CGeSiSn in P3m1, no. 156, substitutional boron impurity at the carbon site (B(C)), 25% B | r2SCAN+rVV10 | density of states N(E) averaged over approximately E_F ± 0.4 eV 0.114 states/eV per atom
HgINa2S in P4/mmm, no. 123 | DFT (PBE) (remark: doubtful) | density of states N(E) averaged over approximately E_F ± 0.4 eV 0.067 states/eV per atom